{"formula": "CH3N(CH3)CH2CN(CH3)CH3* + O* -> CH3N(CH2)CH2CN(CH3)CH3* + OH* on Ni (111)", "xc": "optB88-vdW//rev-vdW-DF2", "remark": "not checked against measurements", "reaction energy (each species adsorbed separately) [eV]": 0.15}
{"formula": "clean Ru(0001) surface", "case": "reaction [C4H9S]* + AlCl3 → Cl* + [C4H9S]AlCl2* at a full inhibitor layer of butanethiol (bound by BuSH → C4H9S* + ½ H2; 5.7 per nm²), less one molecule per cell,, 1.57 nm² cell", "xc": "r2SCAN+rVV10", "remark": "not checked against measurements", "reaction energy (from the separated reactants to the adsorbed products) [eV]": -1.50}
{"formula": "amorphous Si3N4 with 4.3 NH2 and 4.3 NH per nm²", "case": "reaction N-H* + Ru(EtCp)(dmpd) → N-Ru(dmpd)* + EtCpH (Ru(EtCp)(dmpd) = (2,4-dimethylpentadienyl)(ethylcyclopentadienyl)ruthenium), 1.16 nm² cell", "xc": "optB88-vdW//r2SCAN+rVV10", "remark": "not checked against measurements; its edge-sharing tetrahedra may be unusually reactive; one patch of a glass that a learned potential made; the slab has a lower form", "reaction energy (from the separated reactants to the adsorbed products) [eV]": 0.30, "reaction energy (from the separated reactants to the separated products) [eV]": 1.22, "desorption energy of the gaseous product [eV]": 0.92}
{"formula": "Nb(CH3)2(a) + H(a) → Nb(CH3)(a) + CH4(a) on NbSi2(10-12) (Si-terminated)", "xc": "rev-vdW-DF2", "remark": "this method puts whole depositions too far uphill; a bond is so stretched that an adsorbate may be little more than its pieces", "reaction energy (each species adsorbed separately) [eV]": -0.01}
{"formula": "In0.5Ga0.5As(110) at zero adsorbate coverage", "case": "etch step *AsH2 + *AsH → *As + AsH3(g) (AsH3 forming from AsH2 and a neighbouring AsH; once the site has reacted with 3 HF), 1.46 nm² cell", "xc": "r2SCAN+rVV10", "remark": "not checked against measurements; other bonds change too; the alloy is an ordered stand-in; the initial surface may have a lower form", "reaction energy (to the separated products, at the best site found) [eV]": 1.21}
{"formula": "breakdown of Mo(CH3)I3 already adsorbed on molybdenum (110) into MoI3* and CH3*", "xc": "rev-vdW-DF2", "remark": "this method puts whole depositions too far uphill; a bond is so stretched that an adsorbate may be little more than its pieces", "reaction energy (each species adsorbed separately) [eV]": -0.51}
{"formula": "the reaction CHCHCHCHC* + O* → CCHCHCHC* + OH* on Ir(111)", "xc": "RPBE//rev-vdW-DF2", "remark": "not checked against measurements", "reaction energy (each species adsorbed separately) [eV]": -0.05}
{"formula": "amorphous SiO2 with 4.1 OH per nm²", "case": "reaction O-H* + Hf(NEtMe)4 → O-Hf(NEtMe)3* + HNEtMe (Hf(NEtMe)4 = tetrakis(ethylmethylamido)hafnium) at a full inhibitor layer of acetic acid (bound by AcOH + OH* → C2H3O2* + H2O; 3.4 per nm²), 1.45 nm² cell", "xc": "ωB97M-V//r2SCAN+rVV10", "remark": "not checked against measurements; one patch of a glass that a learned potential made; the slab has a lower form", "reaction energy (from the separated reactants to the adsorbed products) [eV]": -1.40, "reaction energy (from the separated reactants to the separated products) [eV]": -1.23}
{"formula": "the reaction MoOBr4* → MoBr4* + O* on Si-terminated tetragonal MoSi2(112)", "xc": "rev-vdW-DF2", "remark": "this method puts whole depositions too far uphill; the surface itself rearranges", "reaction energy (each species adsorbed separately) [eV]": -0.21}
{"formula": "CO* → C* + O* on the Si-terminated (10-12) surface of TaSi2", "xc": "RPBE//rev-vdW-DF2", "remark": "not checked against measurements; the surface itself rearranges", "reaction energy (each species adsorbed separately) [eV]": -0.44}
{"formula": "breakdown of W(C2H5)F4 already adsorbed on tungsten (110) into WF4* and C2H5*", "xc": "rev-vdW-DF2", "remark": "this method puts whole depositions too far uphill", "reaction energy (each species adsorbed separately) [eV]": -0.73}
{"formula": "RuH(ads) + H(ads) → Ru(ads) + H2(ads) on Al-terminated RuAl(100)", "xc": "r2SCAN+rVV10//rev-vdW-DF2", "remark": "this method puts whole depositions too far uphill", "reaction energy (each species adsorbed separately) [eV]": 0.64}